r2SCAN run on CrNb₁₅ in Cmmm finished: density of electronic states g(E) within roughly 0.4 eV on either side of the Fermi level = 1.301 states/eV per atom
WC run on AuNi₈PdSn₂ in P-1 finished: density of electronic states g(E) within roughly 0.4 eV on either side of the Fermi level = 1.349 states/eV per atom
HSE06 run on SrCaSe4 in Imma finished: density of electronic states g(E) within roughly 0.4 eV on either side of the Fermi level = 0.273 states/eV per atom
r2SCAN run on Y7In2Se3 in C2/m, -1.5% biaxial strain in the (001) plane (remark: doubtful: the average over energy may be far from the value at the Fermi level itself, and can even change the other way) finished: density of electronic states g(E) within roughly 0.4 eV on either side of the Fermi level = 0.761 states/eV per atom
PBEsol run on Al₆IrRhTa₄ in P-3m1 finished: density of electronic states g(E) within roughly 0.4 eV on either side of the Fermi level = 0.544 states/eV per atom
rev-vdW-DF2 run on Pt₂S₈VZr in P3m1, at 1.5 gigapascals finished: density of electronic states g(E) within roughly 0.4 eV on either side of the Fermi level = 0.314 states/eV per atom, near-EF spin polarization = 57.56 %, maximum local spin moment = 1.215 μB
PBEsol run on C₂N₅Ti₇ in C2/m finished: density of electronic states g(E) within roughly 0.4 eV on either side of the Fermi level = 0.365 states/eV per atom
PBEsol run on CsLiAgF6 in P-31c (remark: doubtful: the average over energy may be far from the value at the Fermi level itself, and can even change the other way) finished: density of electronic states g(E) within roughly 0.4 eV on either side of the Fermi level = 0.603 states/eV per atom